| Crystal | Case | Method | Remark | Result |
|---|---|---|---|---|
| TiN(111), with a full layer of O in the places of the next N, and H on one O in three, carrying the product of O-H* + Mo(NMe2)4 → O-Mo(NMe2)3* + HNMe2 | H2 adsorbed, 0.93 nm² supercell | RPBE//r²SCAN+rVV10 | not checked against measurements; the precursor's own reaction is doubtful | adsorption energy of the intact molecule, negative when bound 0.03 eV |
| Si0.5Ge0.5(100), with OH on each dimer's Si and H on its Ge, on alternate sides of the row | reaction Ru(tmm)(CO)3 → Ru(tmm)(CO)2* + CO (Ru(tmm)(CO)3 = tricarbonyl(trimethylenemethane)ruthenium) at a full inhibitor layer of (dimethylamino)trimethylsilane (bound by SiMe3(NMe2) + H* → SiC3H9* + C2H7N; 3.3 per nm²), 1.22 nm² cell, gas at 10 Pa | transition-state theory on HSE06-D3(BJ)//r²SCAN+rVV10 | not checked against measurements; from a constrained structure, not a true saddle; one random arrangement of the alloy; with estimated vibrations | log k (base 10, k in s⁻¹) for the surface reaction from the adsorbed state at 250 °C -48.8 |
| clean Ru(0001) surface | reaction TiI4 → TiI3* + I* at a full inhibitor layer of aniline (bound by aniline → C6H6N* + ½ H2; 1.9 per nm²), less one molecule per cell,, 1.57 nm² supercell | rev-vdW-DF2//r²SCAN+rVV10 | not checked against measurements; an unconfirmed saddle; other bonds change too | energy of the transition state with respect to the separated reactants -5.14 eV |
| non-crystalline HfO₂ with 6.7 surface OH groups per square nanometer | reaction O-H* + HfCp(NMe2)3 → O-Hf(C5H5)(NMe2)2* + HNMe2 (HfCp(NMe2)3 = (cyclopentadienyl)tris(dimethylamido)hafnium) at a full inhibitor layer of acetic acid (bound by AcOH + OH* → C2H3O2* + H2O; 6.7 per nm²), less one molecule per cell,, 1.19 nm² supercell | ωB97M-V//r²SCAN+rVV10 | not checked against measurements; a surface atom is drawn up, over an unknown barrier; from a constrained structure, not a true saddle; one patch of a glass that a learned potential made; the inhibitors move aside, over an unknown barrier; the top may be a constrained point on the way into the layer | energy of the transition state with respect to the separated reactants 1.21 eV; E_TS(inhibited) − E_TS(uninhibited), each at its best site 3.02 eV |
| clean W(110) surface | reaction HfCp2Cl2 → Hf(C5H5)2Cl* + Cl* (HfCp2Cl2 = dichlorobis(cyclopentadienyl)hafnium) at a full inhibitor layer of butanethiol (bound by BuSH → C4H9S* + ½ H2; 6.1 per nm²), 1.48 nm² supercell | r²SCAN+rVV10 | not checked against measurements; a structure isn't fully relaxed; a surface atom is drawn up, over an unknown barrier; from a constrained structure, not a true saddle; its electronic state is in doubt | energy of the transition state with respect to the separated reactants 7.16 eV; transition-state energy relative to the adsorbed state 7.55 eV |
| amorphous MoO₃ with an OH density of 4.1 nm⁻², as a model of native Mo oxide | reaction MoCl5 → MoCl4* + Cl* at a full inhibitor layer of bis(dimethylamino)dimethylsilane (bound by SiMe2(NMe2)2 + H* → SiC4H12N* + C2H7N; 2.0 per nm²), less one molecule per cell,, 1.46 nm² supercell, gas pressure 10 Pa | transition-state theory on r²SCAN+rVV10 | not checked against measurements; one patch of a glass that a learned potential made; the reference layer relaxed to a lower form; the top may be a constrained point on the way into the layer; with estimated vibrations | log10(A / s⁻¹) for the reaction from the adsorbed state at 400 °C 13.2; log k (base 10, k in s⁻¹) for the surface reaction from the adsorbed state at 400 °C 6.2 |
| hydroxylated hexagonal La2O3(0001), with 10.0 OH per nm² | HfCl4 adsorbed on a full inhibitor layer of butanethiol (bound by BuSH + OH* → C4H9S* + H2O; 5.8 per nm²), 1.20 nm² cell | rev-vdW-DF2//r²SCAN+rVV10 | not checked against measurements; the slab has a lower form; the surface has many forms, and lower ones may exist | adsorption energy of the intact molecule, negative when bound -0.31 eV |
| clean Cu(111) surface | reaction AlH3(NMe3) → AlH3* + NMe3* (AlH3(NMe3) = trihydrido(trimethylamine)aluminium) at a full inhibitor layer of butanethiol (bound by BuSH → C4H9S* + ½ H2; 6.1 per nm²), less one molecule per cell,, 1.48 nm² supercell, gas pressure 10 Pa | transition-state theory on r²SCAN+rVV10 | not checked against measurements; a by-product's leaving isn't counted; a higher saddle may lie on the way; from a constrained structure, not a true saddle; other bonds change too; the product can fall back, so it assumes a further step that takes 1 s; the top may be a constrained point on the way into the layer; with estimated vibrations | log10 of the net rate per site in s⁻¹ at 150 °C, for this reaction in the absence of competing ones -3.0; log10 of the net rate per site in s⁻¹ at 250 °C, for this reaction in the absence of competing ones -4.9; log10 of the net rate per site in s⁻¹ at 350 °C, for this reaction in the absence of competing ones -6.2 |
| Mo(110), with half a layer of O in threefold hollows (2×1) | MoCl5 adsorbed on a full inhibitor layer of butanethiol (bound by BuSH → C4H9S* + ½ H2; 5.0 per nm²), 1.82 nm² cell | transition-state theory on r²SCAN+rVV10 | not checked against measurements; each molecule is taken to wait as the bound ion; the adsorbed precursor is ionized, so this holds only at about one per cell; with estimated vibrations | Arrhenius activation energy of molecular desorption at 400 °C 1.49 eV; log10 of the prefactor of molecular desorption in s⁻¹ at 400 °C 16.8; 250 °C rate constant for desorption as the intact molecule, as log10(k/s⁻¹) 2.4; 400 °C rate constant for desorption as the intact molecule, as log10(k/s⁻¹) 5.7; 550 °C rate constant for desorption as the intact molecule, as log10(k/s⁻¹) 7.7 |
| Si(100)-(2×1) surface with one OH and one H per dimer and all OH groups aligned on one side of the row | reaction O-H* + Hf(MeCp)2Me(OMe) → O-Hf(MeCp)2Me* + MeOH (Hf(MeCp)2Me(OMe) = methoxo(methyl)bis(methylcyclopentadienyl)hafnium), 1.18 nm² supercell | HSE06-D3(BJ)//r²SCAN+rVV10 | r2SCAN+rVV10 missed its lab check on barriers | transition-state energy relative to the adsorbed state 0.45 eV; energy of the transition state with respect to the separated reactants -0.66 eV |
| amorphous Al2O3 with 7.2 OH per nm² | reaction O-H* + Ru(C6H6)(chd) → O-Ru(C6H6)(chd·H)* (Ru(C6H6)(chd) = (benzene)(1,3-cyclohexadiene)ruthenium), 1.11 nm² cell, gas at 10 Pa | transition-state theory on HSE06-D3(BJ)//r²SCAN+rVV10 | r2SCAN+rVV10 missed its lab check on sticking probabilities; a lower path may exist; one patch of a glass that a learned potential made; other bonds change too; the slab has a lower form | lg(k_rev/s⁻¹), T = 250 °C 3.6 |
| bare cubic TaN(100), distorted | reaction Mo(PhEt)2 → C16H19Mo* + H* (by C-H scission, with the H going to the surface's N; Mo(PhEt)2 = bis(ethylbenzene)molybdenum), 1.54 nm² cell, gas at 10 Pa | transition-state theory on optB88-vdW//r²SCAN+rVV10 | r2SCAN+rVV10 missed its lab check on sticking probabilities; a higher saddle may lie on the way; a structure isn't fully relaxed; its electronic state is in doubt; the adsorbed molecule has a nearly broken bond; the ideal slab's distortion is peculiar to this cell; the product can fall back, so it assumes a further step that takes 1 s; with estimated vibrations | log10 of the net rate per site in s⁻¹ at 150 °C, for this reaction in the absence of competing ones 0.8; log10 of the net rate per site in s⁻¹ at 250 °C, for this reaction in the absence of competing ones -0.5; log10 of the net rate per site in s⁻¹ at 350 °C, for this reaction in the absence of competing ones -2.7; log10 of the net rate per site in s⁻¹ at 450 °C, for this reaction in the absence of competing ones -4.3 |